DFT results

| crystal | symmetry | system | theory | calculated band gap [eV] | experiment |
|---|---|---|---|---|---|
| InBTeF₄ | F4̄3m, No. 216 | - | r2SCAN+SOC | 0.00 | - |
| PdCo | Pmmn, No. 59 | (100) surface, 6.6 Å thick | optB88-vdW | 0.00 | bulk Pd0.5Co0.5 (alloy): band gap = 0 eV (metallic, no gap) |
| Sn2AsPCl2 | Pm | sheet, 1 layer | DFT (LDA) | 1.43 | - |
| Cd₂MgTe₃ | Imm2, No. 44 | (010) surface, 20.6 Å thick | PBE+D3 | 1.53 | - |
| Ir₃PdSi₄ | Pm, No. 6 | - | DFT-PBEsol | 0.00 | - |
| Sb₃InGa₂Se₆Te₃ | - | two-dimensional crystal | hybrid DFT (HSE06) | 0.68 | - |
| L10 PtPd | - | - | LAK | 0.00 | - |
| Ta₂ZrSi₆ | C222, No. 21 | - | DFT-PBEsol | 0.00 | - |
| SnHfO₄ | C2/m, No. 12 | (100) surface, 5.3 Å thick | DFT (r2SCAN) | 2.28 | - |
| ordered Sn₀.₅Ge₀.₅ | Pmma, No. 51 | (001) surface, H-terminated 6.3 Å slab | DFT (r2SCAN) | 0.83 | - |
| ReZrSi | P6̄2m, No. 189 | (101̄0) surface, 18.0 Å thick | DFT-PBEsol | 0.00 | - |
| Al₂NP | P3m1, No. 156 | (112̄0) surface, 5.2 Å thick | HSEsol | 2.27 | - |
| LiSe | P6₃/mmc, No. 194 | - | DFT (r2SCAN) | 0.47 | - |
| Tl3AsSe3 | R3m | (11-20) surface, 14.7 Å film | HSE06@PBE | 1.33 | bulk Tl3AsSe3 (R3m): band gap = 1.3 eV |
| Mo₃Ta₃N₄ | P4mm, No. 99 | - | r2SCAN+rVV10 | 0.00 | - |
| HfZrGe2O8 | I-4m2 | - | DFT-PBEsol | 4.07 | - |
| iridium monosilicide (IrSi) | - | (100) slab, ~8 Å thick, outermost Si replaced by Cu | DFT (r2SCAN) | 0.00 | - |
| Si₃GeSn₂ | P3m1, No. 156 | (112̄0) surface, H-terminated 8.4 Å slab | DFT-PBE | 1.08 | - |
| Co₂VTiSi₂ | Pmn2₁, No. 31 | (100) surface, 7.2 Å thick | DFT (LDA) | 0.00 | - |
| CuAl | C2/m, No. 12 | (001) surface, 4.3 Å thick | DFT-PBE | 0.00 | bulk CuAl (body-centered orthorhombic): band gap = 0 eV (metallic, no gap) |
| sulphur (S) | Pbam, No. 55 | - | PBEsol+D3 | 0.00 | S (Fddd): band gap = 2.5 eV |
| ordered Cd₀.₅Zn₀.₅O | P3m1, No. 156 | - | HSEsol | 1.38 | - |
| Hf₄CN₂ | I4̄m2, No. 119 | (100) surface, 9.0 Å thick | DFT-PBEsol | 0.00 | - |
| InGaTe2 | P-6m2 | - | hybrid DFT (HSE06) | 0.83 | - |
| cadmium orthostannate (Cd₂SnO₄) | Pbam, No. 55 | - | HSE06@PBE | 1.96 | - |
| ZrC | - | (110) film, about 8 Å thick | r2SCAN+SOC | 0.00 | - |
| HfO2 | Pca21 | (100) surface, 5.3 Å film | DFT (r2SCAN) | 4.57 | bulk HfO2 (phase not stated): band gap = 5.8 eV (approximate value) |
| ordered ZnS₀.₅Se₀.₅ | P3m1, No. 156 | - | DFT-PBE | 1.38 | - |
| Ga2AlAs3 | P3m1 | - | hybrid DFT (HSE06) | 1.61 | - |
| ScYN₂ | P4/mmm, No. 123 | - | hybrid DFT (HSE06) | 0.97 | - |
| GaAl | R-3m | (10-10) surface, 5.0 Å film | DFT-PBEsol | 0.00 | - |
| ordered SnS₁.₅Se₀.₅ | C2/m, No. 12 | - | DFT (LDA) | 0.59 | - |